Calculated properties

1. hexagonal HfRuP: r²SCAN r2SCAN electron-phonon resistivity at room temperature in the lowest-resistivity direction 86.15 μΩ-cm, resistivity ratio of the least conductive to the most conductive direction at the r2SCAN level 5.50, phonon contribution to the resistivity at 77 K (Ziman formula, r2SCAN meta-GGA) 35.41 μΩ-cm, r2SCAN relative temperature coefficient of the electron-phonon resistivity, d(ln ρ)/dT, at room temperature 0.356 % per K, Drude relaxation time at room temperature (r2SCAN) 2.8 fs, r2SCAN plasma frequency 3.04 eV
2. TiTa3 (space group R3m): r²SCAN r2SCAN electron-phonon resistivity at room temperature in the lowest-resistivity direction 51.18 μΩ-cm, resistivity ratio of the least conductive to the most conductive direction at the r2SCAN level 1.65, phonon contribution to the resistivity at 77 K (Ziman formula, r2SCAN meta-GGA) 12.72 μΩ-cm, r2SCAN relative temperature coefficient of the electron-phonon resistivity, d(ln ρ)/dT, at room temperature 0.352 % per K, Drude relaxation time at room temperature (r2SCAN) 3.9 fs, r2SCAN plasma frequency 4.23 eV
3. HoNiZnSi2 (space group I-4m2): r²SCAN r2SCAN electron-phonon resistivity at room temperature in the lowest-resistivity direction 11.09 μΩ-cm, resistivity ratio of the least conductive to the most conductive direction at the r2SCAN level 1.25, phonon contribution to the resistivity at 77 K (Ziman formula, r2SCAN meta-GGA) 1.70 μΩ-cm, r2SCAN relative temperature coefficient of the electron-phonon resistivity, d(ln ρ)/dT, at room temperature 0.380 % per K, Drude relaxation time at room temperature (r2SCAN) 22.1 fs, r2SCAN plasma frequency 4.32 eV
4. Sc6ZrN7 (space group I4/mmm): r²SCAN r2SCAN electron-phonon resistivity at room temperature in the lowest-resistivity direction 17.32 μΩ-cm, resistivity ratio of the least conductive to the most conductive direction at the r2SCAN level 1.80, phonon contribution to the resistivity at 77 K (Ziman formula, r2SCAN meta-GGA) 0.81 μΩ-cm, phonon-limited TCR at room temperature 0.510 % per K, Drude relaxation time at room temperature (r2SCAN) 19.3 fs, r2SCAN plasma frequency 3.53 eV
5. LaPt3B (space group P4mm): r²SCAN r2SCAN electron-phonon resistivity at room temperature in the lowest-resistivity direction 8.50 μΩ-cm, resistivity ratio of the least conductive to the most conductive direction at the r2SCAN level 1.02, phonon contribution to the resistivity at 77 K (Ziman formula, r2SCAN meta-GGA) 1.46 μΩ-cm, r2SCAN relative temperature coefficient of the electron-phonon resistivity, d(ln ρ)/dT, at room temperature 0.381 % per K, electron momentum relaxation time at room temperature (Drude model) 44.1 fs, r2SCAN plasma frequency 3.60 eV
6. Sc2BiSe (space group P63/mmc): r²SCAN r2SCAN electron-phonon resistivity at room temperature in the lowest-resistivity direction 37.06 μΩ-cm, resistivity ratio of the least conductive to the most conductive direction at the r2SCAN level 5.04, phonon-limited electrical resistivity at 77 K from the Ziman formula 7.40 μΩ-cm, r2SCAN relative temperature coefficient of the electron-phonon resistivity, d(ln ρ)/dT, at room temperature 0.365 % per K, Drude relaxation time at room temperature (r2SCAN) 9.7 fs, r2SCAN plasma frequency 3.17 eV
7. Li2MgGa (space group F-43m): r²SCAN r2SCAN electron-phonon resistivity at room temperature in the lowest-resistivity direction 8.99 μΩ-cm, resistivity ratio of the least conductive to the most conductive direction at the r2SCAN level 1.00, phonon contribution to the resistivity at 77 K (Ziman formula, r2SCAN meta-GGA) 1.27 μΩ-cm, r2SCAN relative temperature coefficient of the electron-phonon resistivity, d(ln ρ)/dT, at room temperature 0.381 % per K, Drude relaxation time at room temperature (r2SCAN) 13.2 fs, r2SCAN plasma frequency 6.43 eV
8. Hf2B2C (space group R-3m): r²SCAN r2SCAN electron-phonon resistivity at room temperature in the lowest-resistivity direction 6.76 μΩ-cm, resistivity ratio of the least conductive to the most conductive direction at the r2SCAN level 1.11, phonon-limited electrical resistivity at 77 K from the Ziman formula 0.56 μΩ-cm, r2SCAN relative temperature coefficient of the electron-phonon resistivity, d(ln ρ)/dT, at room temperature 0.513 % per K, Drude relaxation time at room temperature (r2SCAN) 35.1 fs, r2SCAN plasma frequency 4.38 eV